Calculated properties

r²SCAN0 predicts that orthorhombic LuFeO3 (lattice parameters and atomic positions from r2SCAN+U) has a calculated least direct gap of 5.20 eV. When it is measured, the optical gap is 2.06 eV (orthorhombic perovskite, powder, UV-visible absorbance).